Computed values

formula, system, theory, remark, mean length of the stretching bonds [Å]
(101)-oriented alpha-cristobalite SiO2 with 4.9 Q3 Si-OH surface sites per nm², "band of the Sn-O stretch of OH bonded to Sn (one mode per cell) at the reacting site after the step Sn-O-H* + HfCl4 → Sn-O-HfCl3* + HCl (earlier: SnCl4 binds at O-H and loses Cl as HCl, then H2O replaces the grafted group's Cl with OH, releasing HCl (three times)), 1.6 nm² supercell", rev-vdW-DF2, the product may have lower forms, 1.973